| formula | symmetry | theory | bulk modulus [GPa] |
|---|---|---|---|
| TmPtGa | #62 | DFT (r2SCAN) | 130 |
| L12-ordered CuAu3 | - | DFT (r2SCAN) | 155 |